First-principles data

When amorphous Sn50In25Zn25 oxide is calculated with r2SCAN+rVV10 (remark: a learned potential made the glass), the Cahill-Pohl minimum thermal conductivity at 300 K is 0.89 W m⁻¹ K⁻¹, the κ_min (Cahill-Pohl, high-T limit) is 0.99 W m⁻¹ K⁻¹, the longitudinal sound velocity v_l is 4.84 km s⁻¹ and the transverse sound speed c_T is 2.45 km s⁻¹.